Calculated properties

oxygen interstitial near the heterointerface of an amorphous HfO2 film on amorphous In2O3 (distance to interface 2 = 5.0 Å, in a-In2O3, local coordination 2 In + 1 O at q = +2, 3 In at q = -2) was studied in HISS (remark: one site in one model; a metastable level in HSE06; the glass itself may hold the carrier; the defect moves or rebonds away from this site; its depth differs with its charge; the same calculation in HSE06 missed its lab check), where its transition level above valence band of amorphous In2O3 (+2/+1) equals 2.40 eV.